Computed values

We ran r2SCAN+U on cesium calcium neptunium oxide (Cs2Ca2NpO6) (space group C2/m) and found that its mean Bader charge (Cs) is 0.84 e, its mean Bader charge (Ca) is 1.57 e, its mean Bader charge (Np) is 2.75 e and its mean Bader charge (O) is -1.26 e.